Task: estimate the PET-OMAD-S (machine-learned potential) result for HfZn7 (#225).
Answer: bulk elastic modulus 99 GPa